According to transition-state theory on rev-vdW-DF2//r²SCAN+rVV10, the reaction [C2H6N]* + MoO2Br2 → Br* + [C2H6N]MoO2Br* at a full inhibitor layer of bis(dimethylamino)dimethylsilane (bound by SiMe2(NMe2)2 → SiC4H12N* + C2H6N*; 1.3 per nm²) on clean (110) facet of W (A = 1.48 nm², P = 10 Pa) (remark: not checked against measurements; with estimated vibrations) has a log10 of net reaction events per site per second at 250 °C, disregarding competing reactions of 4.1, a log10 of net reaction events per site per second at 400 °C, disregarding competing reactions of 4.1 and a log10 of net reaction events per site per second at 550 °C, disregarding competing reactions of 4.0.

According to optB88-vdW//r²SCAN+rVV10, the reaction Si-H* + Hf(MeCp)2Me(OMe) → Si-Hf(MeCp)2(OMe)* + CH4 (Hf(MeCp)2Me(OMe) = methoxo(methyl)bis(methylcyclopentadienyl)hafnium) on silicon (100)-(2×1) surface in which every dimer carries one NH2 group and one hydrogen atom (NH2 always on the same side of the row) (1.18 nm² surface unit cell) (remark: r2SCAN+rVV10 missed its lab check on barriers) has an ETS relative to the separated reactants of 0.60 eV.

At the r²SCAN+rVV10 level, tris(acetylacetonato)rhodium adsorbed on clean (111) facet of Cu (1.48 nm² surface unit cell) (remark: a lower, reacted state exists) shows an adsorption energy of the intact molecule, negative when bound of -0.95 eV.

According to r²SCAN+rVV10, H2O adsorbed on a full inhibitor layer of methanethiol (bound by MeSH → CH3S* + ½ H2; 6.3 per nm²) on clean (0001) facet of Ru (1.57 nm² surface unit cell) has an adsorption-induced change in cell dipole moment, positive with the positive end outward of -0.09 e Å, a ΔΦ_ads of 0.10 eV, a zero-point energy (ZPE) contribution to the adsorption energy of 0.07 eV and a harmonic adsorption entropy at 250 °C and 1 bar of -130 J/(mol K).

At the r²SCAN+rVV10 level, the reaction Ru(EtCp)2 → C14H17Ru* + H* (by C-H scission, on the surface's metal atoms; Ru(EtCp)2 = bis(ethylcyclopentadienyl)ruthenium) at a full inhibitor layer of p-toluidine (bound by toluidine → C7H8N* + ½ H2; 5.6 per nm²), less one molecule per cell, on bare TiN(100) (1.78 nm² cell) (remark: not checked against measurements; from a constrained structure, not a true saddle) shows an ETS relative to the separated reactants of 3.49 eV, an activation barrier from the adsorbed state of 4.23 eV and an ETS(inhibited) − ETS(uninhibited), each at its best site of 3.17 eV.

According to transition-state theory on HSE06-D3(BJ)//r²SCAN+rVV10, the reaction O-H* + TiI4 → O-TiI3* + HI at a full inhibitor layer of (dimethylamino)trimethylsilane (bound by SiMe3(NMe2) + H* → SiC3H9* + C2H7N; 0.7 per nm²) on SiOCH model surface of methylated a-SiO2 (2.8 Si-CH3/nm², 1.4 OH/nm²) (A = 1.45 nm², P = 10 Pa) (remark: not checked against measurements; one patch of a glass that a learned potential made; the slab may have a lower form; with estimated vibrations) has a log10 of net reaction events per site per second at 250 °C, disregarding competing reactions of -1.8, a log10 of net reaction events per site per second at 400 °C, disregarding competing reactions of -1.5 and a log10 of net reaction events per site per second at 550 °C, disregarding competing reactions of -1.3.

According to transition-state theory on rev-vdW-DF2//r²SCAN+rVV10, the reaction Ru(cymene)(C6H7)* + H2 → Ru(C6H7)(H2)* + cymene (with the co-reactant's H-H bond parted) on Cu2O(100) with 5.6 bridging OH per nm² (a model of copper's native oxide), carrying the product of Ru(cymene)(chd) → C16H21Ru* + H* (by C-H scission, and then H2O leaves to the gas, taking the surface's OH with it) (1.43 nm² cell, gas at 10 Pa) (remark: not checked against measurements; a lower path may exist; crowded by its periodic images; from a constrained structure, not a true saddle; the precursor's own reaction is doubtful; with estimated vibrations) has a kB T² d ln k/dT for the reaction from the adsorbed state at 250 °C of 1.61 eV and a log10 of the first-order rate constant for reaction of the adsorbed species, in s⁻¹, at 250 °C of -3.1.

At the transition-state theory on HSE06-D3(BJ)//r²SCAN+rVV10 level, (cyclopentadienyl)tris(dimethylamido)hafnium adsorbed on a full inhibitor layer of trimethoxy(phenyl)silane (bound by SiPh(OMe)3 + H* → SiC8H11O2* + CH4O; 2.5 per nm²) on amorphous HfO2 film surface with an areal OH density of 6.7/nm² (1.19 nm² surface unit cell) (remark: not checked against measurements; one patch of a glass that a learned potential made; with estimated vibrations) shows an Arrhenius activation energy for molecular desorption (250 °C) of 0.73 eV, a log10 of the molecular desorption rate constant in s⁻¹ at 150 °C of 10.4 and a log10 of the molecular desorption rate constant in s⁻¹ at 250 °C of 12.1.

At the rev-vdW-DF2//r²SCAN+rVV10 level, the reaction N-H* + HfCp(NMe2)3 → N-Hf(C5H5)(NMe2)2* + HNMe2 (HfCp(NMe2)3 = (cyclopentadienyl)tris(dimethylamido)hafnium) on β-Si3N4(0001) with 6.0 Cl and 6.0 NH per nm² (1.50 nm² cell) (remark: r2SCAN+rVV10 missed its lab check on barriers; a higher saddle may lie on the way; an unconfirmed saddle) shows an activation barrier from the adsorbed state of 3.34 eV and an ETS relative to the separated reactants of 2.81 eV.

At the rev-vdW-DF2//r²SCAN+rVV10 level, tris(acetylacetonato)ruthenium adsorbed on amorphous Al2O3 film surface with an areal OH density of 7.2/nm² (2.22 nm² surface unit cell) (remark: not checked against measurements; a lower, reacted state exists; one patch of a glass that a learned potential made; the slab has a lower form) shows an adsorption energy of the intact molecule, negative when bound of -1.42 eV.

According to r²SCAN+rVV10, MoCl5 adsorbed on a full inhibitor layer of (dimethylamino)dimethyl(3,3,3-trifluoropropyl)silane (bound by SiMe2(C2H4CF3)(NMe2) → SiC7H15NF3* + ½ H2; 2.0 per nm²), less one molecule per cell, on clean (110) facet of Mo (1.54 nm² surface unit cell) has a shortest distance from the molecule's Cl to the surface's Mo of 2.45 Å, a min. d(Mo···Mo) between adsorbate and surface of 2.58 Å, a precursor Mo height above the top non-hydrogen atom of the undisturbed layer of -3.9 Å and a sum of the Bader net atomic charges over the adsorbed molecule of -1.99 e.